Calculated properties

CaGeO3 (R-3), (2-1-13) surface | r2SCAN | surface energy: 0.82 J/m²
RbTaN2 (P4/nmm), (001) surface | r2SCAN+rVV10 | surface energy: 0.27 J/m²
Ba2PdO3 (Immm), (001) surface | r2SCAN+rVV10 | surface energy: 0.66 J/m²
baryte (BaO4S), (210) surface | r2SCAN | surface energy: 0.40 J/m²
AsIn3Se3 (Cm), (001) surface | r2SCAN (remark: perhaps lowered by a distortion) | surface energy: 0.43 J/m²
IrO6Sr2V (I4/m), (103) surface | r2SCAN+U (remark: may be polar) | surface energy: 1.24 J/m²
Ag2LiO4V (I-42m), (101) surface | r2SCAN | surface energy: 0.60 J/m²
Al3Mg (Pm-3m), (111) surface | r2SCAN | surface energy: 0.85 J/m²